DFT results

CuC2N3 (space group #63), [001], [100] shear strain component = +2.4% | rev-vdW-DF2 | theoretical energy gap: 2.13 eV
PdS2I6 (space group P-1) | SOGGA11-X | theoretical energy gap: 3.16 eV
C8H7BrO2Ru (space group #2), external pressure of 4 GPa | r2SCAN+D3(BJ) | theoretical energy gap: 2.69 eV
Hg3Zn2Se5 (space group Cm), +3% uniaxial strain along [100], other dimensions held | DFT (PBEsol) | theoretical energy gap: 0.00 eV
Sc4TaCd5 (space group #123) | hybrid DFT (HSE06) | theoretical energy gap: 0.00 eV
Be2Ag4SiGeSe8 (space group #38) | hybrid DFT (HSE06) | theoretical energy gap: 1.07 eV
Zr3Sb (space group #82) | DFT (r2SCAN) | theoretical energy gap: 0.00 eV
InBi4Se7 (space group P-3m1), -1% biaxial strain in the (0001) plane | HSE06+D3(BJ) | theoretical energy gap: 0.00 eV
TaNbCo5Ni (space group #123) | DFT (LDA) | theoretical energy gap: 0.00 eV
HfTi3Co2Au2 (space group #8), external pressure of 10 GPa | mBEEF | theoretical energy gap: 0.00 eV
CoPd3Ge2 (space group #156), at the lattice parameters of CoNi3Ge2 | OFR2 | theoretical energy gap: 0.00 eV
Sn2Pt3S4Se6 (space group #156) | HSE06+D3(BJ) | theoretical energy gap: 0.00 eV